Computed values

[r2SCAN meta-GGA] D019 YAl3 (P63/mmc), (10-10) surface: γ_surf = 1.14 J/m^2
[r2SCAN+rVV10] BeCdSn2As4 (114) (I-42m) (remark: may be polar): γ_surf = 0.86 J/m^2
[r2SCAN meta-GGA] AgSbTe (101) (C2/m): γ_surf = 0.20 J/m^2
[r2SCAN+U] CrMoF6 (2-1-16) (R-3): γ_surf = 1.26 J/m^2
[DFT (PBEsol)] Ti4WIr3 (321) (Im-3m): γ_surf = 2.72 J/m^2
[r2SCAN+rVV10] orthorhombic perovskite barium hafnium sulfide (010) (remark: may be polar): γ_surf = 0.78 J/m^2
[r2SCAN meta-GGA] alpha-tungstic oxide (001) (P4/nmm): γ_surf = 0.39 J/m^2
[r2SCAN meta-GGA] Sr2YTaO6 (strontium yttrium tantalate) (I4/m), (001) facet: γ_surf = 1.24 J/m^2
[r2SCAN meta-GGA] ThCo2B2 (116) (I4/mmm), no spin: γ_surf = 2.23 J/m^2
[r2SCAN meta-GGA] SrCd2P2 (20-21) (P-3m1): γ_surf = 0.67 J/m^2
[r2SCAN meta-GGA] Sr2CaWO6 (111) (P2_1/c): γ_surf = 1.17 J/m^2
[r2SCAN meta-GGA] KTaO3 (Pm-3m), (211) surface: γ_surf = 1.07 J/m^2
[r2SCAN+rVV10] Sr2Sb (110) (I4/mmm): γ_surf = 0.54 J/m^2
[r2SCAN+rVV10] K3BrCl2 (P-3m1), (10-12) surface: γ_surf = 0.20 J/m^2
[r2SCAN meta-GGA] Sr5W3O14 (111) (Aea2) (remark: may be polar): γ_surf = 0.96 J/m^2
[r2SCAN meta-GGA] CrB-type tantalum monoboride (010): γ_surf = 3.39 J/m^2
[DFT (PBEsol)] BaCuSn2 (150) (Cmcm): γ_surf = 0.70 J/m^2
[r2SCAN meta-GGA] C5N4 (I-4), (310) surface: γ_surf = 2.13 J/m^2
[r2SCAN+rVV10] TiSe3 (P21/m), (101) surface: γ_surf = 0.33 J/m^2
[r2SCAN meta-GGA] ZnBe3Se4 (100) (P-43m): γ_surf = 0.78 J/m^2
[r2SCAN meta-GGA] SrNb6O16 (010) (Amm2): γ_surf = 1.15 J/m^2
[r2SCAN+rVV10] Nd3InS6 (010) (Pnnm): γ_surf = 1.07 J/m^2
[r2SCAN meta-GGA] ordered Hf0.75Ti0.25O2 (001) (I-42m): γ_surf = 1.33 J/m^2
[r2SCAN+rVV10] Ti2Nb3Mo4 (P-3m1), (11-20) surface: γ_surf = 2.73 J/m^2